beta-silicon nitride, Ir interstitial, q = +2, S = 1/2, approximately Ci symmetry
functional: r2SCAN on HSE06 geometries
net spin on all the Ir atoms: 0.72 electrons
net spin on all the N atoms: 0.27 electrons
net spin on all the Si atoms: 0.01 electrons